Nb3VC2N2 in Pmm2 by r²SCAN → D(E) averaged from about 0.2 eV below to about 0.2 eV above EF 0.454 states/eV per atom
WHfZrO6 in P312 by r²SCAN → D(E) averaged from about 0.2 eV below to about 0.2 eV above EF 0.783 states/eV per atom, G_VRH 60.24 GPa, Young's modulus (Voigt–Reuss–Hill average) 166.0 GPa, elastic tensor component C11 377.0 GPa, elastic tensor component C12 235.0 GPa, elastic tensor component C13 178.4 GPa
La2InSn in P4/mmm by HSE06 → D(E) averaged from about 0.2 eV below to about 0.2 eV above EF 0.707 states/eV per atom, average band velocity magnitude at EF 3.553 10⁵ m/s
Ag4CuIn in P3m1 by MS1 → D(E) averaged from about 0.2 eV below to about 0.2 eV above EF 0.260 states/eV per atom
Ti2TaW5 in C2/m, +4.5% (001) biaxial strain by r²SCAN → D(E) averaged from about 0.2 eV below to about 0.2 eV above EF 0.776 states/eV per atom, strain energy Es 58.05 meV atom⁻¹, average in-plane stress (tensile positive) 13.37 GPa
ZrTa3C4 in I4/mmm by r²SCAN → D(E) averaged from about 0.2 eV below to about 0.2 eV above EF 0.282 states/eV per atom
Mo2RuAl in P4mm, in the Mo2RuCu lattice by optB88-vdW → D(E) averaged from about 0.2 eV below to about 0.2 eV above EF 0.761 states/eV per atom, average band velocity magnitude at EF 3.352 10⁵ m/s
Co2WAl in P4/mmm by r²SCAN → D(E) averaged from about 0.2 eV below to about 0.2 eV above EF 0.376 states/eV per atom, average band velocity magnitude at EF 4.557 10⁵ m/s, G_VRH 153.6 GPa, Young's modulus (Voigt–Reuss–Hill average) 382.8 GPa, elastic tensor component C11 490.3 GPa, elastic tensor component C12 120.2 GPa
NaMgAuF6 in P312 by SCAN (remark: doubtful: a missing or small moment may come from starting with too little spin, or none) → D(E) averaged from about 0.2 eV below to about 0.2 eV above EF 1.104 states/eV per atom
BAl3AsSb3 in R3m by r2SCAN+SOC → D(E) averaged from about 0.2 eV below to about 0.2 eV above EF 0.015 states/eV per atom
ZrZnGa2 in P4/mmm by r²SCAN → D(E) averaged from about 0.2 eV below to about 0.2 eV above EF 0.223 states/eV per atom, average band velocity magnitude at EF 9.736 10⁵ m/s
Zn5Ag in P4/mmm, on the lattice of Au5Ag by PBEsol → D(E) averaged from about 0.2 eV below to about 0.2 eV above EF 0.349 states/eV per atom, Drude plasma energy ħω_p averaged over directions 9.771 eV, unscreened plasma energy in the basal plane 10.02 eV, c-axis Drude plasma frequency 9.247 eV, mean ρ0 × λ over crystal directions 7.202 10⁻¹⁶ Ω m², (ρλ)_ab 6.832 10⁻¹⁶ Ω m²
Nb6VZn in I4/mmm by PBEsol → D(E) averaged from about 0.2 eV below to about 0.2 eV above EF 1.204 states/eV per atom, G_VRH 39.33 GPa, Young's modulus (Voigt–Reuss–Hill average) 109.8 GPa, elastic tensor component C11 248.7 GPa, elastic tensor component C12 137.1 GPa, elastic tensor component C13 139.8 GPa
HfNbSe3Te in P3m1 by LDA → D(E) averaged from about 0.2 eV below to about 0.2 eV above EF 0.542 states/eV per atom
CdAs2 in P-3m1 by PBEsol → D(E) averaged from about 0.2 eV below to about 0.2 eV above EF 0.356 states/eV per atom, average band velocity magnitude at EF 8.359 10⁵ m/s
Pt3Cd in Pm-3m, on the lattice of Pt3Ag by LDA → D(E) averaged from about 0.2 eV below to about 0.2 eV above EF 0.967 states/eV per atom
MgPtP in P-6m2, on the lattice of MgNiP by LDA → D(E) averaged from about 0.2 eV below to about 0.2 eV above EF 0.282 states/eV per atom, average band velocity magnitude at EF 9.885 10⁵ m/s
ZrPd2Mg in P63/mmc by optB86b-vdW → D(E) averaged from about 0.2 eV below to about 0.2 eV above EF 0.644 states/eV per atom
CsLiCdF6 in P312 by PBEsol → D(E) averaged from about 0.2 eV below to about 0.2 eV above EF 1.102 states/eV per atom, G_VRH 7.88 GPa, Young's modulus (Voigt–Reuss–Hill average) 21.26 GPa, elastic tensor component C11 34.78 GPa, elastic tensor component C12 22.37 GPa, elastic tensor component C13 16.21 GPa
NiSiGe in F-43m by PBEsol → D(E) averaged from about 0.2 eV below to about 0.2 eV above EF 0.330 states/eV per atom, average band velocity magnitude at EF 7.469 10⁵ m/s, G_VRH 41.90 GPa, Young's modulus (Voigt–Reuss–Hill average) 114.2 GPa, elastic tensor component C11 180.5 GPa, elastic tensor component C12 117.6 GPa
Cs2NaCdF6 in Fm-3m, +1.2% biaxial strain in the (001) plane by r²SCAN → D(E) averaged from about 0.2 eV below to about 0.2 eV above EF 0.869 states/eV per atom, strain energy Es 1.107 meV atom⁻¹, average in-plane stress (tensile positive) 0.813 GPa
HfMo2Si2C5 in P3m1 by r²SCAN → D(E) averaged from about 0.2 eV below to about 0.2 eV above EF 0.352 states/eV per atom
CoAgSn4 in P4/mmm, on the lattice of CoCuSn4 by HSE06 → D(E) averaged from about 0.2 eV below to about 0.2 eV above EF 0.320 states/eV per atom
MgZr3 in I4/mmm by r²SCAN → D(E) averaged from about 0.2 eV below to about 0.2 eV above EF 0.780 states/eV per atom, average band velocity magnitude at EF 2.494 10⁵ m/s, Drude plasma energy ħω_p averaged over directions 2.340 eV, unscreened plasma energy in the basal plane 2.321 eV, mean ρ0 × λ over crystal directions 29.75 10⁻¹⁶ Ω m², (ρλ)_ab 30.95 10⁻¹⁶ Ω m²
CoAsTe in Pmn21, in the IrAsTe lattice by PBEsol → D(E) averaged from about 0.2 eV below to about 0.2 eV above EF 0.306 states/eV per atom
V6ZnSb in Pm-3 by LDA → D(E) averaged from about 0.2 eV below to about 0.2 eV above EF 1.775 states/eV per atom
LaScGa4 in P6/mmm by HSE06 → D(E) averaged from about 0.2 eV below to about 0.2 eV above EF 0.454 states/eV per atom
PtAu5 in Cmmm, -1.2% (100) biaxial strain by AM05 → D(E) averaged from about 0.2 eV below to about 0.2 eV above EF 0.311 states/eV per atom
ordered ZrSb0.5P0.5 in P63/mmc by LDA → D(E) averaged from about 0.2 eV below to about 0.2 eV above EF 0.241 states/eV per atom
PtIn2 in Fm-3m, [110]–[001] shear strain: +3% by LDA → D(E) averaged from about 0.2 eV below to about 0.2 eV above EF 0.371 states/eV per atom, average band velocity magnitude at EF 11.46 10⁵ m/s, strain energy Es 1.803 meV atom⁻¹, shearing stress 0.914 GPa
YZrLi2 in Fm-3m by WC → D(E) averaged from about 0.2 eV below to about 0.2 eV above EF 1.352 states/eV per atom, average band velocity magnitude at EF 2.331 10⁵ m/s
TiWRu2 in Cmcm by r2SCAN+SOC → D(E) averaged from about 0.2 eV below to about 0.2 eV above EF 0.895 states/eV per atom